Calculated properties

| formula | space group | method | electron band mass [m_e] |
|---|---|---|---|
| rhombohedral SnSc2Se4 | R-3m | rVV10 | 1.95 |